Pb2HgS3 [P-3m1], temperature: 600 by PET-MAD, anharmonic (SCPH), on a structure that the potential relaxed and DFT didn't => static frequency of the softest supercell mode at 600 K from SCPH with an MLIP -40 cm-1, static-limit frequency of the lowest-lying mode that doubles the unit cell, from SCPH at 600 K with a machine-learned force field -40 cm-1, static frequency of the lowest Γ-point optical phonon at 600 K from SCPH with a machine-learned potential 36 cm-1, anharmonicity measure σ including zero-point motion at 600 K from SCPH with a machine-learned potential 0.59, volume at 600 K from SCPH with a machine-learned potential 25.71 Å³ per atom, anharmonicity measure σ^A at 600 K without zero-point motion (SCPH, machine-learned potential) 0.59
Cs<sub>2</sub>WO<sub>4</sub> (caesium tungstate) [Pnma], temperature: 600 by PET-OMAD, anharmonic (SCPH), on a structure that the potential relaxed and DFT didn't => static frequency of the softest supercell mode at 600 K from SCPH with an MLIP 9 cm-1, static-limit frequency of the lowest-lying mode that doubles the unit cell, from SCPH at 600 K with a machine-learned force field 9 cm-1, static frequency of the lowest Γ-point optical phonon at 600 K from SCPH with a machine-learned potential 14 cm-1, anharmonicity measure σ including zero-point motion at 600 K from SCPH with a machine-learned potential 0.40, volume at 600 K from SCPH with a machine-learned potential 24.35 Å³ per atom, MLIP-based SCPH lattice vibrational free energy at 600 K -153.1 meV atom⁻¹